Simulation summary

[r2SCAN + harmonic transition-state theory] a regular O atom near the interface of amorphous Al2O3 on amorphous InGa3Zn2O8, 6.3 Å into the amorphous InGa3Zn2O8 from interface 1, total charge +1, reaction: O-H → H on another O, sought towards the channel's middle (remark: one path at one site in one model; only H's modes are counted; no tunnelling; not checked against measurements): deuterium kinetic isotope effect (kH/kD) on the forward rate constant at 125 °C = 3.5, deuterium kinetic isotope effect (kH/kD) on the forward rate constant at 400 °C = 2.3, H/D KIE for the reverse step at 125 °C = 3.4, H/D KIE for the reverse step at 400 °C = 2.3
[PBEsol] Rh3Li in Imm2, structure optimized with r2SCAN, axes chosen so that b > c > a: resistivity–mean free path product for transport along a, constant-λ approximation = 4.71 ×10⁻¹⁶ Ω m², product of bulk resistivity and electron mean free path for current along b, with constant mean free path = 9.49 ×10⁻¹⁶ Ω m², ρ₀λ product along c (constant mean free path approximation) = 7.09 ×10⁻¹⁶ Ω m², resistivity-mean free path product ρλ in the constant-λ approximation (from the orientationally averaged conductivity) = 6.54 ×10⁻¹⁶ Ω m²
[r2SCAN+rVV10] clean Si(001)-2×1, reaction SiHCl3(g) → SiCl3* + H* (dissociative adsorption; SiCl3 goes to the Ge atom and H to the Si atom) at the two atoms of one dimer (bare Si and bare Ge), 2.36 nm² cell (remark: this method missed its lab check on barriers): Ea from the adsorbed state = 0.38 eV, TS energy vs. separated reactants = -0.03 eV, reverse barrier height Eb,rev = 2.14 eV, overall activation energy, largest rise from any state to a later one = 0.38 eV
[r2SCAN+rVV10] a-TiO2 with an OH site density of 4.1 sites/nm², reaction Ru(tmm)(CO)3 → Ru(tmm)(CO)2* + CO (Ru(tmm)(CO)3 = tricarbonyl(trimethylenemethane)ruthenium) at a full inhibitor layer of aniline (bound by aniline + OH* → C6H6N* + H2O; 2.7 per nm²), less one molecule per cell,, A = 1.46 nm² per cell (remark: not checked against measurements; one patch of a glass that a learned potential made): energy of the adsorbed products relative to the separated reactants = 0.09 eV, energy of the separated products relative to the separated reactants = 0.46 eV
[harmonic transition-state theory on r2SCAN+rVV10//rev-vdW-DF2] AlCl4* dissociation to AlCl3* + Cl* on the CoAl(110) surface exposing both Al and Co (remark: the same calculation in rev-vdW-DF2 missed its lab check on barriers; a bond is so stretched that an adsorbate may be little more than its pieces; the barrier may be too low, as DFT didn't follow the whole path; the slab's lower magnetic state isn't used): decadic logarithm of the forward rate coefficient in s⁻¹ at 200 °C = 10.0, decadic logarithm of the forward rate coefficient in s⁻¹ at 300 °C = 10.4, decadic logarithm of the forward rate coefficient in s⁻¹ at 400 °C = 10.7
[HSE06] wurtzite ZnO in P63mc, Al on Zn's site next to a vacancy of Zn, charge 0, spin 1/2, about C1 symmetry, nucleus: O with 4 Zn at 1.96 to 1.99 Å, 3.0 Å from the atom with the most spin: a_iso(¹⁷O) = -4.42 MHz, ¹⁷O dipolar hyperfine coupling T (A∥ = a_iso + 2T) = -5.77 MHz, quadrupolar coupling constant χ of oxygen-17 = -0.57 MHz, η = 0.31, net spin within the atom's Voronoi cell = 0.031 electrons, spin-up minus spin-down s occupation in the atom's PAW sphere = 0.001 electrons
[r2SCAN+rVV10] scandium-doped wurtzite AlN (33.3% of cation sites), (0001) growth plane, +3% biaxial strain, one quasi-random Al32Sc16N48 simulation cell, free of domain walls: clamped-ion elastic constant C33 = 328 GPa
[DD-PBE0 on HSE06 geometries] α-Al2O3, O–C complex (O_i–C_Al), charge 0, spin 1/2, about C1 symmetry, nucleus: Al with 6 O at 1.82 to 2.05 Å, 1.82 Å from the atom with the most spin (remark: this charge is never the stable one): ²⁷Al quadrupolar coupling constant = -3.61 MHz, net spin within the atom's Voronoi cell = -0.004 electrons
[RPBE//r2SCAN+rVV10] clean Si(001)-2×1 at an in-plane strain of +1.5%, reaction As (adatom) + Si (top layer) → As (top layer) + Si (adatom) (incorporation of an adatom), A = 2.44 nm² per surface cell (remark: not checked against measurements): incorporation energy ΔE (exothermic negative) = -0.29 eV
[r2SCAN+rVV10] Si(100)-(2×1), with one H on each dimer atom, etch step (*Ge)2(*SiH)SiF + HF(g) → (*Ge)2SiF2 + *SiH2 (HF breaking the Si-Si dimer bond; Ge in place of two of the site's Si neighbours), 1.18 nm² cell: Si-F separation at the saddle point (bond formed in the reaction) = 2.02 Å, Si-H separation at the saddle point (bond formed in the reaction) = 2.02 Å, interatomic F-H distance in the activated complex (bond cleaved by the reaction) = 1.02 Å, Si–Si distance at the saddle point, bond broken by the reaction = 2.92 Å, lower bound on the imaginary-mode wavenumber of the transition state = 358 cm-1
[PBEsol] NaCl-type SnSb, r²SCAN geometry (remark: without dispersion, so weakly bound layers or chains may lie too far apart): Sharvin conductance per unit area through the (001) plane = 0.746 ×10¹⁵ S/m², Sharvin conductance per unit area through the (110) plane = 0.854 ×10¹⁵ S/m², Sharvin conductance per unit area through the (111) plane = 0.907 ×10¹⁵ S/m²
[ωB97X-D3(BJ)] gaseous BMe2(OAc)⁺, doublet, cation of: (acetato)dimethylborane: B Hirshfeld charge = 0.25 e, minimum Hirshfeld partial charge on any one CH3 ligand = 0.22 e, most positive methyl ligand charge (Hirshfeld) = 0.23 e, Hirshfeld charge on the acetato ligand = 0.29 e, Hirshfeld atomic spin population of boron = 0.20, minimum Hirshfeld spin population on a single methyl ligand = 0.37
[PBE0-D3(BJ)] gas-phase reaction SiI3N(C(CH3)(NCH(CH3)2))(CH(CH3)2) → CH3CH(CH3)NC(CH3)NC(CH3)CH3 + SiHI3: magnitude of the imaginary frequency at the transition state = 451 cm-1, TS C···H distance (bond cleavage) = 1.72 Å, TS Si···N distance (bond cleavage) = 2.96 Å, d(Si–H) at the transition state for the incipient bond = 1.536 Å
[transition-state theory on RPBE//r2SCAN+rVV10] OH-covered SiO2 (101) surface (α-cristobalite model) with 4.9 (Si-O)3Si-OH groups per nm², etch step (*O)2SiF2 + CF2(g) → (*O)SiF2-CF2-*O (CF2 inserting into the Si-O back bond; once the site has reacted with 1 HF), surface area of 1.63 nm² per cell (remark: r2SCAN+rVV10 missed its lab check on barriers): log10 of the reaction rate per free site (s⁻¹) from the gas at 1 Torr and 25 °C = -12.7, log10 of the reaction rate per free site (s⁻¹) from the gas at 1 Torr and 250 °C = -6.9, log10 of the reaction rate per free site (s⁻¹) from the gas at 1 Torr and 600 °C = -3.7
[PBEsol on rescaled r2SCAN geometries] TiSi2 in Cmcm, isolated 0.46 nm thick (110) slab, 8-atomic-layer slab with two Si-terminated surfaces, each cleaved 0.40 Å above the underlying Si layer: DOS at EF = 0.876 states/(eV atom)
[r2SCAN] Si-alloyed polar Pca2₁ HfO2 with Si on 6.25% of cation sites, (111) film, +1% biaxial strain, one Hf30Si2O64 SQS (remark: not checked against measurements): mean strain-clamped static permittivity, electronic plus ionic = 26.2, film k value (static, out-of-plane, fixed strain) = 24.8, ε∞ (mean) = 4.59, εa at fixed strain (static, long axis) = 19.1, ε22^S (static) = 29.0, static dielectric constant along the polar c axis at fixed strain = 30.5
[r2SCAN+rVV10 with HSE06 band edges] 1T-HfS2 in P-3m1, interstitial B, in the growth that favours it most, with chemical potentials relative to the elements of -0.16 eV for B (remark: a lower state may be missing; not checked against measurements): defect formation energy of the -1 charge state for EF at the valence band edge = 6.08 eV
[HISS + transition-state theory with a kT/h prefactor] V_O near the Al2O3/GaAs(001) interface (Ga-terminated GaAs), 0.1 Å into the amorphous Al2O3 from interface 1, the upper cation-terminated (001) face of GaAs against Al2O3, total charge +1, reaction: H in the O vacancy → the vacancy + H on a nearby anion (remark: one path at one site in one model; not checked against measurements): log10 of the ZPE-corrected forward rate constant in s⁻¹ at 125 °C = -7.2, log10 of the ZPE-corrected forward rate constant in s⁻¹ at 400 °C = 1.3
[rev-vdW-DF2] solid In(OtBu)3(C2H7N) (C2H7N has SMILES CNC), molecular crystal, P21/c, Z = 4 per primitive cell, hypothetical packing taken from the Ga analogue, ordered model of a disordered structure (remark: this method missed its lab check on differences between like compounds; the real compound may be bridged, and far less volatile; this functional's sublimation energies depend on the pseudopotentials): static energy of sublimation ΔE_sub, phonons and molecular vibrations excluded = 127.5 kJ/mol, sublimation enthalpy at 298 K, estimated as the static lattice energy magnitude minus 2RT = 122.5 kJ/mol, rigid-molecule static sublimation energy (in-crystal molecular geometry) = 148.2 kJ/mol, ΔE_relax (isolated molecule, crystal geometry → optimized geometry) = -20.7 kJ/mol
[HSE06 on r2SCAN geometries] amorphous InGaZnO4 of low density (5.53 g/cm³), O atom (bonded to 1 In and 2 Ga at 1.85 to 2.26 Å), defect-free, quenched sample 6 (remark: such values missed their lab check; a learned potential made the glass): ¹⁷O quadrupolar coupling constant C_Q = 5.89 MHz
[optB88-vdW//r2SCAN+rVV10] bare W(110) slab, reaction [C2H3O2]* + Mo(NtBu)2(NMe2)2 → NMe2* + [C2H3O2]Mo(NtBu)2(NMe2)* (Mo(NtBu)2(NMe2)2 = bis(tert-butylimido)bis(dimethylamido)molybdenum) at a full inhibitor layer of acetic acid (bound by AcOH → C2H3O2* + ½ H2; 7.4 per nm²), A = 1.48 nm² per cell (remark: not checked against measurements; from a constrained structure, not a true saddle): apparent activation energy relative to the separated reactants = 6.27 eV, activation barrier relative to the adsorbed state = 7.16 eV
[HSE06] polar Pca2₁ Hf0.5Zr0.5O2 containing Zn on 9.38% of cation sites together with compensating O-site vacancies on 4.69% of O sites, zero stress, single Zr15Hf14Zn3O61 SQS, single domain, axis 1 ∥ long axis, axis 3 ∥ P (fluorite reference) (remark: not checked against measurements; linear only in small strains): elastic constant C44 = 70 GPa, elastic constant C55 = 64 GPa, elastic constant C66 = 81 GPa
[transition-state theory on optB88-vdW//r2SCAN+rVV10] amorphous Si3N4 with 4.3 NH2 and 4.3 NH per nm², reaction Mo(MeCp)(CO)2(NO) → Mo(MeCp)(CO)(NO)* + CO (Mo(MeCp)(CO)2(NO) = dicarbonyl(methylcyclopentadienyl)(nitrosyl)molybdenum), 1.16 nm² cell, gas at 10 Pa (remark: not checked against measurements; its edge-sharing tetrahedra may be unusually reactive; one patch of a glass that a learned potential made; the slab has a lower form): activation energy from the local Arrhenius slope for gaseous product desorption at 250 °C = 0.15 eV, lg(k_des/s⁻¹) for gaseous product desorption, T = 250 °C = 12.3
[PBEsol + Boltzmann transport with a constant mean free path] YCuAl in P-62m, r2SCAN structure (remark: not checked against measurements): three-axis-averaged transverse orbital Δρ/ρ(0) at Bℓ = 100 T nm (ℓ the mean free path) = 2.7 %, three-axis-averaged transverse orbital Δρ/ρ(0) at Bℓ = 1000 T nm (ℓ the mean free path) = 51 %, orbital magnetoresistance with field parallel to current (average of three axes, B times mean free path = 100 T nm) = 1.2 %, orbital magnetoresistance with field parallel to current (average of three axes, B times mean free path = 1000 T nm) = 20 %